Calculated properties

α-alumina (#167), cadmium replacing aluminum, charge 0, spin 1/2, about C1 symmetry, nucleus: O with 3 Al at 1.81 to 1.92 Å and 1 Cd at 2.05 Å, 2.81 Å from the atom with the most spin
functional: PBEsol on HSE06 geometries
¹⁷O A$_{iso}$: -4.08 MHz
anisotropic part b of the ¹⁷O hyperfine interaction (A∥ = a$_{iso}$ + 2b): -10.7 MHz
¹⁷O quadrupole coupling constant: 2.09 MHz
spin density integrated over the atom's Voronoi cell: 0.064 electrons